Calculated properties

PBE predicts that YLuAl2O6 (R3, no. 146) has an energy of formation of -3.3 eV per atom.
AM05 predicts that Y2GaInN4 (I-4m2, no. 119) (remark: doubtful: it includes the strain energy of another functional's geometry) has an energy of formation of -0.7 eV per atom.
r²SCAN+rVV10 predicts that TiSiC2 (P-4m2) has an energy of formation of -0.2 eV per atom.
PBEsol predicts that Hf2VC3 (P21/m) has an energy of formation of -0.7 eV per atom.
revPBE predicts that SiGe3 (P-4m2, no. 115) has an energy of formation of 0.0 eV per atom.
PBEsol gives cadmium metatantalate (CdTa2O6) (C2/m, no. 12) an energy of formation of -2.5 eV per atom.
r2SCAN predicts that Ta2MoLi (Fm-3m) has an energy of formation of 0.2 eV per atom.
PBE gives AsNbS4 (P-6m2, no. 187) (remark: doubtful: it includes the strain energy of another functional's geometry) an energy of formation of -0.4 eV per atom.
TPSS predicts that ScGaN2 (R-3m, no. 166) has an energy of formation of -1.0 eV per atom.
r²SCAN+D3(BJ) gives Ag2Bi2SO3 (Imm2) an energy of formation of -0.6 eV per atom.
PET-OMat-S (machine-learned potential) predicts that K2AuFeH6 (P4/mmm, no. 123) has an energy of formation of 0.0 eV per atom.
PBE predicts that SrZrO3 (Cmcm) (remark: doubtful: it includes the strain energy of another functional's geometry) has an energy of formation of -3.3 eV per atom. As measured, SrZrO3 (Pnma) has a formation enthalpy of -1767.3 kJ/mol (298 K).
r2SCAN predicts that BaSrPb2O6 (P4/mmm, no. 123) (remark: doubtful: it includes the strain energy of another functional's geometry) has an energy of formation of -1.9 eV per atom.
PBE gives Ba2ZrNbO6 (P4/mmm) an energy of formation of -3.1 eV per atom.
PBE+D3(BJ) gives WMoS4 (Pm, no. 6) an energy of formation of -0.8 eV per atom.
TPSS gives V4AlC3 MAX phase (P63/mmc) (remark: doubtful: it includes the strain energy of another functional's geometry) an energy of formation of -0.6 eV per atom.
PBE predicts that TaVO5 (I4mm) (remark: doubtful: it includes the strain energy of another functional's geometry) has an energy of formation of -2.4 eV per atom.
PET-OMAD-S (machine-learned potential) predicts that InGaAsSb (P3m1) has an energy of formation of -0.2 eV per atom.
PET-OMat-S (machine-learned potential) gives Sb4N5 (I4/m) an energy of formation of 0.8 eV per atom.
PET-OMat-S (machine-learned potential) predicts that W3NbSi8 (C2/m, no. 12) has an energy of formation of -0.4 eV per atom.
MACE-MPA-0 (machine-learned potential) predicts that LiZn3B (P6/mmm, no. 191) has an energy of formation of 0.2 eV per atom.
PET-MAD-S 1.6 (machine-learned potential) predicts that BaLaAl2Ge2 (Pmm2, no. 25) has an energy of formation of -0.7 eV per atom.
PBEsol gives Si3Ge7 (R3m, no. 160) an energy of formation of 0.0 eV per atom.
r2SCAN gives BaCaHf2O6 (I4mm, no. 107) an energy of formation of -3.6 eV per atom.
r2SCAN predicts that ZnPbO2 (P4mm, no. 99) has an energy of formation of -1.2 eV per atom.
PBE predicts that yttrium niobate (YNbO4) (P21/c, no. 14) has an energy of formation of -3.1 eV per atom.
PBE gives KAlF4 (I-4m2) an energy of formation of -3.3 eV per atom.
PBEsol predicts that Pb3Si5C4Ge4 (Pm, no. 6) has an energy of formation of 0.5 eV per atom.
PBE+D3(BJ) gives Al4Te2SeS (Cm) an energy of formation of -0.5 eV per atom.
PBE gives Nb5MoC3B3 (P3m1) an energy of formation of -0.5 eV per atom.
rSCAN gives CuAu-type InGaP2 (remark: doubtful: it includes the strain energy of another functional's geometry) an energy of formation of -0.4 eV per atom.
SevenNet-l3i5+D3(BJ) (machine-learned potential) predicts that Ge5SiN8 (I-4, no. 82) has an energy of formation of -0.3 eV per atom.